1. CdCu2GeSTe3 (Cm): r2SCAN ΔEf -0.28 eV atom⁻¹
2. ScBi2InO6 (R3), Sn substituting for Bi (site 2 of 2), 1 in 8: PBEsol theoretical occupied-unoccupied gap 0.240 eV
3. magnesium telluride (Cmc2_1): TASK theoretical electronic band gap 4.87 eV; vs expt.: MgTe (phase not stated): band gap 3.49 eV
4. CuNb2C MAX phase: PET-OMat-S (machine-learned potential) bulk modulus B 160 GPa
5. α-cristobalite SiO2 (P41212), neutral Si interstitial, 24-atom cell: HSE06 theoretical widest band gap in the vicinity of the Fermi level 3.043 eV, theoretical occupied-unoccupied gap 2.434 eV; vs expt.: undoped SiO2 (quartz, P3121): band gap 9.3 eV (single crystal, 298 K, indirect)
6. PdBi2 (Fm-3m), Sb-for-Bi substitution (SbBi), 1 in 16: MACE-MPA-0 (machine-learned potential) substitutional energy 0.00 eV
7. K2HfTaO6 (Fm-3m), Sr substituting for K, 1 in 8: HSE06 substitutional energy -5.58 eV
8. Cs2IrFCl5 (I4mm): PBEsol ΔEf -1.45 eV atom⁻¹
9. cubic perovskite potassium tantalum oxide, Cl-for-O substitution (ClO), 1 in 24: r2SCAN (remark: doubtful) substitutional energy 4.20 eV
10. IrKS2 (P-3m1), (11-20) surface, 3.7 Å film: HSE06 average nearest-neighbour interatomic distance 2.474 Å, film thickness t from the outermost nuclear positions 2.949 Å, minimum atomic pair distance r_min 2.217 Å
11. Ir2LaMg4 (P4_2/mnm), (100) surface, 4.2 Å film: vdW-DF-C09 density of states within about 0.2 eV of the Fermi energy 0.625 states/eV per atom
12. dihafnium nitride (P-3m1): PET-OMAD-S (machine-learned potential) V/N 15.1 Å3/atom
13. Ti5Ir6Zn (Immm), (001) surface, 12.3 Å film: HSE12s (remark: doubtful: it includes the strain energy of another functional's geometry) specific surface energy 2.80 J m⁻²
14. YRhGe (Pnma), neutral Ge-on-Rh antisite, 24-atom cell: r2SCAN average outward displacement of the defect's nearest neighbors 0.024 Å, max. displacement of host atoms 0.324 Å
15. GaIn3P4 (I-42m), (100) surface, 14.4 Å film: MS-PBEl electron affinity χ 3.89 eV
16. ScSrSb (P4/nmm), neutral native Sr interstitial (Sr_{i}), 24-atom cell: r2SCAN max. displacement of host atoms 0.329 Å
17. GaNiTi4N2 (P-6m2), (11-20) surface, 4.4 Å film: r2SCAN density of states within about 0.2 eV of the Fermi energy 0.553 states/eV per atom
18. Ti2Mo3S5Se5 (Cm): r²SCAN+rVV10 V/N 20.3 Å3/atom
19. BaMnGa3 (P4/mmm), Ge substituting for Ga, 1 in 18: r2SCAN (remark: doubtful) cell spin magnetic moment 0.001 μB, maximum local spin moment 2.595 μB
20. Y3Se2 (R-3c): HISS theoretical electronic band gap 0.00 eV
21. MnSeF (P3m1), isolated sheet, 2 layers: rVV10 net magnetic moment μ 1.33 μB per atom
22. In5Ir2Ba (Immm), (100) surface, 10.9 Å film: BEEF-vdW density of states within about 0.2 eV of the Fermi energy 0.563 states/eV per atom
23. Ni2MoSi3 (R3m), Re-for-Mo substitution (ReMo), 1 in 4: r2SCAN substitutional energy 0.61 eV
24. W2GeSi3 (Immm), (010) surface, 7.9 Å film: LDA E_vac − EF 4.49 eV
25. Zn2Sr3Ba (C2/m), (110) surface, 8.6 Å film: PBEsol density of states within about 0.2 eV of the Fermi energy 1.236 states/eV per atom
26. W2TaZrC4 (P2_1/m), (100) surface, 11.9 Å film: HSE06 E_vac − EF 4.79 eV
27. CuIrZr (Cmcm): HSE06 (remark: doubtful: it includes the strain energy of another functional's geometry) ΔEf -0.67 eV atom⁻¹
28. AgCs2As (Cmcm): HSE06 (remark: doubtful: the result may have an error that comes from the set-up or the analysis) bulk modulus B 13 GPa
29. AlBa2Te4 (P2_1/m), Br-for-Te substitution (BrTe) (site 1 of 3), 1 in 16: PBEsol (remark: doubtful) substitutional energy -0.75 eV
30. PtNi2Si3 (R3m): r2SCAN cell length a 3.706 Å, lattice constant c 20.54 Å
31. SrNi2Ga2 (I4/mmm), (100) surface, 12.4 Å film: PBEsol E_vac − EF 3.69 eV
32. Zn2CdS2Se (P6_3mc): HSEsol theoretical minimum vertical band gap 2.276 eV